{"compound": "α-AlF3(01-12) at its fivefold site", "system": "reaction Al* + F* + Hdmae(g) → Al(dmae)* + HF(g) (dmae = 2-dimethylaminoethoxide) at a top Al atom (originally bonded to 5 F), 1.92 nm² cell", "method": "rev-vdW-DF2//r2SCAN+rVV10", "remark": "not checked against measurements", "reaction energy of the ligand's uptake [eV]": -0.79}
{"compound": "HfF4(-111)", "system": "reaction Hf(NMe2)2* + F* + HNMe2(g) → Hf(NMe2)3* + HF(g) at a top Hf atom (originally bonded to 6 F), 1.78 nm² cell", "method": "RPBE//r2SCAN+rVV10", "remark": "not checked against measurements; a state may be metastable", "reaction energy of the ligand's uptake [eV]": 2.08}
{"compound": "fluorinated m-HfO2(-111) with 18.3 F/nm²", "system": "reaction Hf(NMe2)3* + F* + Ga(NMe2)3(g) → Hf(NMe2)4* + GaF(NMe2)2(g) at a top Hf atom (originally bonded to 6 F; already out on the surface, 6.3 Å from its lattice site), in a rebuilt form of the surface, 1.31 nm² cell", "method": "RPBE//r2SCAN+rVV10", "remark": "not checked against measurements; includes a rearrangement of the surface; the surface has many rebuilt forms, and lower ones may exist; the surface is metastable, as it has a lower form", "reaction energy of the ligand's uptake [eV]": 2.05}
{"compound": "GaF3(01-12) at its fivefold site", "system": "reaction GaBr2* + F* + SiBr4(g) → GaBr3* + SiFBr3(g) at a top Ga atom (originally bonded to 5 F), 2.01 nm² cell", "method": "RPBE//r2SCAN+rVV10", "remark": "not checked against measurements; a state may be metastable", "reaction energy of the ligand's uptake [eV]": -0.55}